α-cristobalite SiO₂(101) with 4.9 single Si-OH groups per nm², reaction O-HfCl3* + MeNH2 → O-HfCl2(NHMe)* + HCl (co-reactant's ligand exchange; following O-H* + HfCl4 → O-HfCl3* + HCl; the grafted Hf is bonded to one O and one OH of the surface), 1.63 nm² slab cell by rev-vdW-DF2//r²SCAN+rVV10 (remark: not checked against measurements) → reactant adsorption energy (negative if bound) -1.26 eV, net reaction energy including product desorption, from separated reactants to separated products 0.81 eV, reaction energy ΔE, separated reactants → separated products, at the most favorable site found 0.72 eV, reaction energy from separated reactants to adsorbed products, before desorption 0.53 eV, desorption energy of the volatile product 0.28 eV
H-passivated Si(110), reaction PH3(g) + H* → PH2* + H2(g) (exchange with a surface group; the two bonds swap partners) at a surface Si atom, 1.25 nm² slab cell by HSE06-D3(BJ)//r²SCAN+rVV10 (remark: not checked against measurements) → reactant adsorption energy (negative if bound) -0.20 eV, net reaction energy including product desorption, from separated reactants to separated products -0.26 eV, reaction energy from separated reactants to adsorbed products, before desorption -0.31 eV, desorption energy of the volatile product 0.05 eV
clean Si(001)-2×1, with its top two layers of Ge, reaction AsH3(g) → AsH2* + H* (dissociative adsorption) at the two atoms of one dimer (bare Ge and bare Ge), 2.36 nm² cell by HSE06-D3(BJ)//r²SCAN+rVV10 (remark: not checked against measurements) → reactant adsorption energy (negative if bound) -1.01 eV, energy of reaction, from isolated reactants to product -1.83 eV
amorphous Si3N4 with 4.3 NH2 and 4.3 NH per nm², etch step (*N)2SiF2 + HCl(g) → (*N)SiClF2 + *NH (HCl breaking the Si-N back bond; once the site has reacted with 1 HF), at the Si that starts bonded to F at 1.59, F at 1.61, N at 1.73 and N at 1.75 Å, whose 1.73 Å bond breaks, 1.16 nm² cell by rev-vdW-DF2//r²SCAN+rVV10 (remark: not checked against measurements; one patch of a glass that a learned potential made; one site of one small amorphous model; the surface is metastable, as it has a lower form) → E_ads of the reactant (negative if bound) -0.34 eV